Simulation summary

compound, space group, system, theory, average distance d_avg from Zr to the 15 nearest atoms [Å]
Hf2ZrTaW4Si4, Amm2, 1 + 1 superlattice, r²SCAN, 3.028